{"compound": "HfO2, polar orthorhombic Pca21 structure, O sublattice 3.12% vacant with no charge compensation", "system": "(001)-oriented film under -2% in-plane biaxial strain, Hf32O62 cell, homogeneous polarization reversal in which the polar layers become spacers and the spacers become polar", "method": "DFT (LDA)", "remark": "not checked against measurements", "polarization switching barrier [meV per formula unit]": 74.6, "energy of the switched state relative to the initial state, with the dopant sites unchanged [meV per formula unit]": 8.2, "c-axis spontaneous polarization, half the polarization change on switching [μC cm⁻²]": 62.9}